At the r2SCAN level, a Ge atom occupying a Zn lattice site (Ge_Zn) in zinc orthostannate (space group P4₁22) (site 4a, first coordination shell 6 × O, average site–O distance 2.13 Å) shows a nearest-neighbor Ge-O distance (charge state +2) of 1.89 Å and a Δr(Ge) from the lattice site, q = +2 of 0.09 Å.